compound; case; theory; remark; result
atomic Cl on the bare (001) surface of monoclinic HfO₂; adsorbate surface density 0.95 × 10¹⁸ m⁻²; HSE06-D3//r²SCAN+rVV10; "not checked against measurements; the surface is metastable, as it has a lower form; a bond of the surface opens"; "adsorption energy, negative when adsorption is favourable -2.25 eV; E_ads (vs. ½ Cl₂) -0.94 eV"
SiMe3(NHSiMe3) adsorbed on amorphous SiO2 with 4.1 Si-CH3 per nm²; adsorbed as the whole molecule, 0.69 per square nanometre; r²SCAN+rVV10; "not checked against measurements; one small patch, and a learned potential made the glass"; adsorption energy, negative when adsorption is favourable -0.62 eV
CF₃ on clean Mo(110); adsorbed as the whole molecule, 0.89 per square nanometre; r²SCAN+rVV10; this method missed its lab check; adsorption energy, negative when adsorption is favourable -2.62 eV
atomic Cl adsorbed on fluorinated MgO(111), with 13.1 bridging F per nm²; adsorbate surface density 1.09 × 10¹⁸ m⁻²; ωB97M-V//r²SCAN+rVV10; not checked against measurements; "adsorption energy, negative when adsorption is favourable -0.06 eV; E_ads (vs. ½ Cl₂) 1.19 eV"
InMe3 adsorbed on Si(111), with one CH3 on each top Si atom; adsorbed as the whole molecule, 0.87 per square nanometre; HSE06-D3//r²SCAN+rVV10; not checked against measurements; adsorption energy, negative when adsorption is favourable -0.52 eV
MnCp2 adsorbed on hydroxylated α-Al2O3(0001), with 15.3 bridging OH per nm²; adsorbed as the whole molecule, 0.73 per square nanometre; rev-vdW-DF2//r²SCAN+rVV10; not checked against measurements; adsorption energy, negative when adsorption is favourable -0.63 eV
BuSH adsorbed on Ru(0001), with a quarter layer of O in hcp hollows (2×2); adsorbed as the whole molecule, 0.99 per square nanometre; vdW-DF2; not checked against measurements; adsorption energy, negative when adsorption is favourable -1.24 eV
trifluoroacetylacetone (enol) adsorbed on hydroxylated anatase TiO2(001), with 4.7 terminal OH per nm²; adsorbed as the whole molecule, 0.78 per square nanometre; rev-vdW-DF2//r²SCAN+rVV10; "not checked against measurements; the real surface's reconstruction is left out"; adsorption energy, negative when adsorption is favourable -0.66 eV
AlCl₃ adsorbed on GaN(0001) with 3/4 ML F (three F per four top Ga atoms); adsorbed as the whole molecule, 0.95 per square nanometre; ωB97M-V//r²SCAN+rVV10; "not checked against measurements; partly dissociated, with a bond stretched by over 18%; the slab has an unscreened polarization field; counts from the monomer, though the vapour can be largely dimers; at best metastable, as a reacted form is lower in r2SCAN+rVV10; a bond of the surface opens"; adsorption energy, negative when adsorption is favourable -3.68 eV
TiF₄ on TiN(111) with surface NH groups at full coverage in the next nitrogen lattice positions; adsorbed as the whole molecule, 1.08 per square nanometre; vdW-DF2; "not checked against measurements; an idealized termination"; adsorption energy, negative when adsorption is favourable -0.31 eV
adsorbed Si₂Cl₆ on β-Si₃N₄(0001) terminated with 6.0 F plus 6.0 NH per nm²; adsorbed as the whole molecule, 0.67 per square nanometre; ωB97M-V//r²SCAN+rVV10; not checked against measurements; adsorption energy, negative when adsorption is favourable -0.66 eV
AlEt3 adsorbed on Ge(100)-(2×1), with one H on each dimer atom; adsorbed as the whole molecule, 0.78 per square nanometre; ωB97M-V//r²SCAN+rVV10; "not checked against measurements; counts from the monomer, though the vapour can be largely dimers"; adsorption energy, negative when adsorption is favourable -0.81 eV
TiCl4 adsorbed on a free monolayer of WSe2; coverage 0.66 per nm², intact; RPA@PBEsol//r²SCAN+rVV10; not checked against measurements; adsorption energy, negative when adsorption is favourable -0.39 eV
C₂H₂ on (110)-oriented tetragonal MoSi₂ with a mixed Mo/Si terminating layer; -; optB88-vdW//rev-vdW-DF2; the same calculation in rev-vdW-DF2 missed its lab check; "surface binding energy of the adsorbate, Eb (negative if bound) -3.03 eV; E_form using CH₄ gas and H₂ gas as references 1.40 eV"
Co(acac)3 adsorbed on Co/Si-terminated CoSi(100) precovered with 15.4 Si per nm²; 1.56 nm² cell, acac: acetylacetonate; optB88-vdW//rev-vdW-DF2; "the same calculation in rev-vdW-DF2 missed its lab check on clean surfaces; the surface itself rearranges; the layer is metastable"; "surface binding energy of the adsorbate, Eb (negative if bound) -1.23 eV; ΔE_ads relative to the clean surface (positive = weaker adsorption) 1.08 eV"
clean Si-Co-Si trilayer-terminated CoSi₂(111) with adsorbed HCl; adsorbed as the whole molecule, 0.91 per square nanometre; vdW-DF2; not checked against measurements; adsorption energy, negative when adsorption is favourable -0.18 eV
BCl₃ on the rutile SnO₂ (110) surface, bare; adsorbed as the whole molecule, 0.78 per square nanometre; HSE06-D3//r²SCAN+rVV10; "not checked against measurements; depends on the slab's thickness; at best metastable, as a reacted form is lower in r2SCAN+rVV10"; adsorption energy, negative when adsorption is favourable -1.19 eV